{"compound": "Sc3Al2GaN6 (scandium aluminum gallium nitride)", "space_group": "Pmm2, No. 25", "system": "on the lattice of Sc3Al2InN6", "method": "r2SCAN meta-GGA", "mh* (harmonic average over directions) [m_e]": 0.445}